Task: estimate the DFT (PBEsol) result for tetragonal ZrCrN2 in P4/mmm.
Answer: net magnetic moment 0.70 μB per atom

Q: What does DFT (LDA) give for cubic Li2DyIn in Fm-3m?
A: The net magnetic moment is 1.19 μB per atom.

Task: estimate the HSEsol result for VSnTe4 in P2/m (+2.25% shear strain between [100] and [010]).
Answer: net magnetic moment 0.00 μB per atom

Task: estimate the SCAN result for Fe2SeTe in P-3m1.
Answer: net magnetic moment 1.35 μB per atom

Task: estimate the DFT (LDA) result for cubic MnZn in Pm-3m.
Answer: net magnetic moment 1.32 μB per atom

Q: What does DFT (PBE) give for tetragonal Sr3Ru2O7?
A: The net magnetic moment is 0.33 μB per atom.

Q: What does DFT (PBEsol) give for L12 Fe3Pd?
A: The net magnetic moment is 2.09 μB per atom.

Q: What does revPBE give for hexagonal Sc2Mn2N3Cl3 in P-6m2?
A: The net magnetic moment is 0.69 μB per atom.

Q: What does DFT (LDA) give for rhombohedral Ti4CrC5 in R-3m?
A: The net magnetic moment is 0.01 μB per atom.

Task: estimate the DFT (LDA) result for rhombohedral NiO in R-3m (uniaxially strained by -1.2% along [0001]).
Answer: net magnetic moment 0.00 μB per atom

Task: estimate the DFT (PBE) result for hexagonal BaVSe3 (ε_biax = +3% in the (0001) plane, all other strains zero).
Answer: net magnetic moment 0.17 μB per atom

Q: What does DFT (LDA) give for orthorhombic MnGeSSe in Pmn21?
A: The net magnetic moment is 1.21 μB per atom.

Task: estimate the DFT (r2SCAN) result for tetragonal FeCo3 in P4/mmm.
Answer: net magnetic moment 2.02 μB per atom

Task: estimate the DFT (LDA) result for tetragonal Mn3Fe3GaGe in P4mm.
Answer: net magnetic moment 1.58 μB per atom

Q: What does DFT (PBE) give for L12 Pt3Fe in Pm-3m (remark: not the ground state)?
A: The net magnetic moment is 1.09 μB per atom.
When Pt3Fe (disordered, Fm-3m) is measured, the saturation moment per atom is 1 μB (disordered by plastic deformation, 24.9 at.% Fe).

Task: estimate the DFT (LDA) result for CrMnB8 in P2/m.
Answer: net magnetic moment 0.05 μB per atom